First-principles data

Formula & Space group & System & Theory & Binding energy (positive if they attract) (Ti_Hf(0) + v_O(+2) → Ti_Hf–v_O(+2)) [eV] & Binding energy (positive if they attract) (Ti_Hf(-1) + v_O(+2) → Ti_Hf–v_O(+1)) [eV] & Binding energy (positive if they attract) (Ti_Hf(-1) + v_O(0) → Ti_Hf–v_O(-1)) [eV] & Binding energy (positive if they attract) (Ti_Hf(-2) + v_O(0) → Ti_Hf–v_O(-2)) [eV] & Binding energy (positive if they attract) (Ti_Hf(-2) + v_O(-2) → Ti_Hf–v_O(-4)) [eV] \\
\hline
polar orthorhombic HfO$_2$ & Pca2$_1$, #29 & vacancy-titanium pair (Va$_{O}$–Ti$_{Hf}$) & HSE06 & 0.68 & 1.02 & 0.20 & 0.24 & -0.10 \\